Simulation summary

r²SCAN gives the ZrSc2N2(11-20) surface in R-3m, No. 166 (film 6.4 angstroms in thickness) a density of states N(E) averaged over approximately EF ± 0.2 eV of 0.614 states/eV per atom.